Within r2SCAN+rVV10, the reaction Si-H* + MoO2Cl2 → Si-MoO2Cl* + HCl on Si(110) slab with one H adsorbed on each Si atom of the top layer (simulation cell cross-section 1.25 nm²) (remark: not checked against measurements; the product isn't quite the equation's) is found to have a reaction energy (from the separated reactants to the separated products) of 0.80 eV.
W substituting for one Ta atom at a depth of 4.6 Å in Ta(110) was studied in r2SCAN+rVV10 on rescaled rev-vdW-DF2 geometries (remark: the same calculation in rev-vdW-DF2 missed its lab check on pure metals), where its substitution energy (W taken from solid W, Ta returned to solid Ta) equals -0.21 eV.
An interstitial sodium atom (Naᵢ) in cubic cadmium monosulfide [F4̄3m] was studied in DD-RSH-CAM + a hydrogenic model with r2SCAN's band mass (remark: a lower state may be missing; this method missed its lab check), where its transition level above valence band (+1/0) equals 2.65 eV and its transition level below conduction band (+1/0) equals 0.03 eV. As measured, CdS (P63mc) has a defect level below the conduction band of 31.5 meV (for Na, donor, interstitial) and a defect level below the conduction band of 31.5 meV (for Na, interstitial donor).
A Zn atom (bonded to 4 O; 2.59 Å from the defect) at interstitial H (charge -1; as H on metal; nearest metals Zn at 1.7 Å, In at 1.9 Å, Zn at 2.6 Å, Zn at 2.8 Å and Zn at 3.2 Å) in amorphous In-Zn oxide (In:Zn = 1:3) was studied in r2SCAN (remark: such values missed their lab check; a learned potential made the glass; usually not the lowest form at this charge), where its quadrupole coupling C_Q of ⁶⁷Zn equals 18.5 MHz and its field-gradient asymmetry η equals 0.32.